DFT results

NH2* on Al-terminated θ-CuAl2(001)
functional: RPBE//rev-vdW-DF2
remark: the same calculation in rev-vdW-DF2 missed its lab check
formation energy ΔE_f with respect to gaseous NH3 and H2: -0.85 eV

AlH(CH3O)* on Al-terminated Al3Ta(110)
functional: r2SCAN+rVV10//rev-vdW-DF2
remark: the same calculation in rev-vdW-DF2 missed its lab check
formation energy relative to Al(s), CH4(g), H2O(g) and H2(g): -0.62 eV

c-C(CH2CH3)(O)CHCHCHCH/Rh(111)
functional: RPBE//rev-vdW-DF2
remark: the same calculation in rev-vdW-DF2 missed its lab check
formation energy relative to CH4(g), H2O(g) and H2(g): 8.67 eV

adsorbed SiCl2N(C(CH3)(NCH3))(CH3) on δ-Ni2Si(100) (Ni termination, lattice parameters b < a < c)
functional: optB88-vdW//rev-vdW-DF2
remark: the same calculation in rev-vdW-DF2 missed its lab check
formation energy with gas-phase CH4, NH3, SiH4, HCl and H2 molecules as reference: -0.28 eV

CH3CHC* on Al-terminated RuAl(100)
functional: rev-vdW-DF2
remark: this method missed its lab check
formation energy ΔE_f with respect to gaseous CH4 and H2: 3.50 eV

SiH3 adsorbed on Cu(111)
functional: optB88-vdW//rev-vdW-DF2
remark: the same calculation in rev-vdW-DF2 missed its lab check
formation energy ΔE_f with respect to gaseous SiH4 and H2: -0.46 eV

CCHCHCO on Mo(110)
functional: optB88-vdW//rev-vdW-DF2
remark: the same calculation in rev-vdW-DF2 missed its lab check
formation energy relative to CH4(g), H2O(g) and H2(g): 2.65 eV

peroxide O-O dimer (self-trapped holes, defect charge +2) in amorphous In-Zn-O (2:1 In:Zn), on atoms within a few Å of an O site at the top of the valence band, originally bonded to Zn at 1.89 Å, Zn at 1.90 Å, Zn at 1.94 Å, Zn at 2.02 Å, Fermi level at the conduction band minimum, against the perfect film
functional: r²SCAN
remark: a learned potential made the glass; not checked against measurements, and a related check on crystals missed; one site in one model; the holes would rather be in the valence band
energy required to form the defect in charge state +2: 1.95 eV

N(CH3)2 adsorbed on Si-terminated NiSi2(111)
functional: RPBE//rev-vdW-DF2
remark: the same calculation in rev-vdW-DF2 missed its lab check
formation energy relative to CH4(g), NH3(g) and H2(g): 1.89 eV

CHCHCHC* on Al-terminated Al3Ti(110)
functional: RPBE//rev-vdW-DF2
remark: the same calculation in rev-vdW-DF2 missed its lab check
formation energy ΔE_f with respect to gaseous CH4 and H2: 5.69 eV

H_O (one H on an O site) in amorphous In-Ga-Zn oxide with In:Ga:Zn = 1:4:1, site-averaged, E_F at the CBM, relative to ½O2 and ½H2
functional: HISS
remark: a learned potential made the glass; not checked against measurements
energy required to form the defect in charge state +1: 4.23 eV

HCO adsorbed on Ir(111) precovered with 11.6 F per nm², 1.03 nm² cell
functional: optB88-vdW//rev-vdW-DF2
remark: the same calculation in rev-vdW-DF2 missed its lab check on clean surfaces
formation energy relative to CH4(g), H2O(g) and H2(g): 0.73 eV
change in adsorption energy relative to the clean surface (positive = weaker binding): -0.36 eV

amorphous InGaZnO4 with one added water molecule (intact or forming two hydroxyl groups), at a site beside a void where it rests at charge 0 as two hydroxyls, with O bonded to Zn at 1.92 Å, In at 2.11 Å, Zn at 2.24 Å, and O bonded to Ga at 1.96 Å, Zn at 2.17 Å, Ga at 2.20 Å, Fermi level at the conduction band minimum, against water vapour
functional: DD-PBE0
remark: a learned potential made the glass; not checked against measurements, and a related check on crystals missed; without dispersion; one site in one model
energy required to form the defect in charge state 0: -0.91 eV

SiClN(CH3)2 adsorbed on Si-terminated tetragonal MoSi2(112)
functional: optB88-vdW//rev-vdW-DF2
remark: the same calculation in rev-vdW-DF2 missed its lab check
formation energy with gas-phase CH4, NH3, SiH4, HCl and H2 molecules as reference: -0.53 eV

CH2C(CH)CCH adsorbed on Ru/Si-terminated CsCl-type RuSi(110)
functional: rev-vdW-DF2
remark: this method missed its lab check
formation energy ΔE_f with respect to gaseous CH4 and H2: 6.41 eV

amorphous indium gallium oxide (In:Ga = 1:1 in atomic ratio) with interstitial fluorine, site of a twofold-coordinated fluoride anion at charge -1, F–Ga distances of 1.99 and 2.07 Å, Fermi energy at the conduction band edge, with respect to ½F2
functional: DD-PBE0
remark: a learned potential made the glass; not checked against measurements; one site in one model
energy required to form the defect in charge state -1: -3.59 eV

c-C(CH2CH3)CH2CH2CH2CHCH/Ru(10-11)
functional: rev-vdW-DF2
remark: this method missed its lab check
formation energy ΔE_f with respect to gaseous CH4 and H2: 4.67 eV

Co(PF2)(PF3) on the Al/Co-terminated (110) surface of CoAl
functional: RPBE//rev-vdW-DF2
remark: the same calculation in rev-vdW-DF2 missed its lab check; some starts fell apart, so it may be short-lived
formation energy relative to Co(s), HF(g), PH3(g) and H2(g): -3.05 eV

interstitial H near the a-SiO2/a-InGaZnO4 interface (model 2), 0.2 Å from interface 1 in a-InGaZnO4, bonded to 1 O for q = +1 and to 1 In + 1 Zn for q = -1, E_F at the VBM of a-InGaZnO4, relative to H2 molecules
functional: HISS
remark: one site in one model; not checked against measurements
formation energy of the -1 charge state: 3.84 eV

Rh(acac)2 adsorbed on Si-terminated MnP-type RhSi(011) (axes b < a < c), acac: acetylacetonate
functional: RPBE//rev-vdW-DF2
remark: the same calculation in rev-vdW-DF2 missed its lab check
formation energy relative to Rh(s), CH4(g), H2O(g) and H2(g): 11.92 eV

O vacancy close to the GaN(0001)/Al2O3 interface, interface 2, GaN (000-1) (N face)/amorphous Al2O3, d = 3.8 Å into the Al2O3, site bonded to 4 Al atoms, Fermi level at the VBM of GaN, against O2 molecules
functional: HSE06
remark: one site in one model; not converged with the cell's size; a lower structure may be missing; not checked against measurements
formation energy of the +2 charge state: -0.14 eV

atomic C adsorbed on Co/Si-terminated CoSi(100) precovered with 12.8 Si per nm², 1.17 nm² cell
functional: rev-vdW-DF2
remark: this method missed its lab check on clean surfaces; the surface itself rearranges
formation energy ΔE_f with respect to gaseous CH4 and H2: 2.21 eV
change in adsorption energy relative to the clean surface (positive = weaker binding): -0.35 eV

NHCH2CH2N on the Al/Ni-terminated (110) surface of NiAl
functional: r2SCAN+rVV10//rev-vdW-DF2
remark: the same calculation in rev-vdW-DF2 missed its lab check
formation energy relative to NH3(g), CH4(g) and H2(g): 1.79 eV

SiOCH(CH3)2 adsorbed on Si-terminated C54-TiSi2(111)
functional: optB88-vdW//rev-vdW-DF2
remark: the same calculation in rev-vdW-DF2 missed its lab check
energy of formation from CH4(g), H2O(g), SiH4(g) and H2(g): 1.10 eV

interstitial H near the interface of amorphous Al2O3 on amorphous In3GaZn2O8, 2.3 Å into the amorphous Al2O3 from interface 1, bonded to 1 O at charge +1, bonded to 1 Ga + 1 In at charge -1, Fermi level at the VBM of amorphous In3GaZn2O8, against H2 molecules
functional: HSE06
remark: one site in one model; not checked against measurements
formation energy of the +1 charge state: -2.95 eV

cyclo[CCHCHCHCH] adsorbed on Si-terminated ZrSi2(021) (axes c < a < b)
functional: rev-vdW-DF2
remark: this method missed its lab check
formation energy ΔE_f with respect to gaseous CH4 and H2: 5.02 eV

self-trapped-hole peroxide state (q = +2) in a-In-Ga-Zn-O with In:Ga:Zn = 4:1:1, within a few angstroms of a valence-band-edge oxygen atom, originally with indium neighbors at 2.05, 2.11 and 2.15 Å, Fermi energy at the conduction band edge, with respect to the perfect film
functional: DD-PBE0
remark: a learned potential made the glass; not checked against measurements, and a related check on crystals missed; one site in one model
energy required to form the defect in charge state +2: 3.31 eV

SiCl2CH3 adsorbed at the (011) face of PtSi with Si termination (axis convention b < a < c)
functional: rev-vdW-DF2
remark: this method missed its lab check
energy of formation from CH4(g), SiH4(g), HCl(g) and H2(g): -2.63 eV

interstitial F in amorphous In-Ga-Zn oxide (In:Ga:Zn = 1:1:2), at a site where it rests at charge -1 as a fluoride ion, with F bonded to Zn at 2.00 Å, Zn at 2.39 Å, In at 2.49 Å, Fermi level at the conduction band minimum, against ½F2
functional: HSE06
remark: a learned potential made the glass; not checked against measurements; one site in one model
energy required to form the defect in charge state -1: -2.99 eV

amorphous indium zinc oxide (In:Zn = 1:2 in atomic ratio) with interstitial oxygen, at a site where it rests at charge 0 as a peroxide ion, with O bonded to Zn at 1.97 Å, Zn at 2.08 Å, and O bonded to In at 2.13 Å, In at 2.23 Å, Zn at 2.42 Å, Fermi level at the conduction band minimum, against ½O2
functional: HISS
remark: a learned potential made the glass; not checked against measurements, and a related check on crystals missed; one site in one model
energy required to form the defect in charge state 0: 0.96 eV
energy required to form the defect in charge state -2: -0.54 eV

interstitial O in amorphous In-Ga-Zn oxide (In:Ga:Zn = 3:1:1), at a site where it rests at charge 0 as a peroxide ion, with O bonded to Ga at 1.95 Å, Zn at 2.14 Å, In at 2.30 Å, and O bonded to Zn at 2.09 Å, In at 2.26 Å, In at 2.43 Å, Fermi level at the conduction band minimum, against ½O2
functional: r²SCAN
remark: a learned potential made the glass; not checked against measurements, and a related check on crystals missed; one site in one model
energy required to form the defect in charge state 0: 0.75 eV

Cl occupying the oxygen site in amorphous 3:2:1 In-Ga-Zn oxide, site-averaged, E_F at the CBM, relative to ½Cl2 and ½O2
functional: r²SCAN
remark: a learned potential made the glass; not checked against measurements
energy required to form the defect in charge state +1: 1.57 eV